Simulation summary

r2SCAN+rVV10 run on Si in place of Hf paired with a vacancy of O at the 180° domain wall on (010) in polar orthorhombic (Pca21) HfO2, with the tetragonal pattern reversed and the polar layers in register, which is locally Pbca, charge 0, defect at (0, 0, 0) and (0.25, -0.25, 0.25) of the non-polar parent's cell, 3-fold O site, one defect per 53 Å² of wall finished: min. Si bond length (most stable DW site) = 1.67 Å, net Bader charge of Si at its preferred position at the wall = 3.30 e, shortest Si bond length in the preferred domain = 1.67 Å, q_Bader(Si) in the preferred domain = 3.30 e